1. V monomer on monolayer WSe2: r²SCAN+rVV10 nearest-neighbor Se distance at the lowest-energy site 2.44 angstrom, adsorption height at the most stable site, measured from the clean surface's topmost atom 1.43 angstrom, Bader charge q in the most favorable site 0.83 e, adatom local spin magnetic moment, magnitude, by Hirshfeld analysis at the energetically most favourable site 3.42 Bohr magnetons
2. a single Cl adatom on monolayer MoSe2: r²SCAN+rVV10 distance to the closest Se atom at the transition state for the easiest surface hop 3.02 angstrom, adatom height at the transition state of the easiest hop, relative to the clean surface's outermost atom 2.42 angstrom, Bader charge at the saddle point of the lowest-barrier hop -0.45 e, size of the adatom's Hirshfeld spin moment at the activated state of the easiest hop 0.37 Bohr magnetons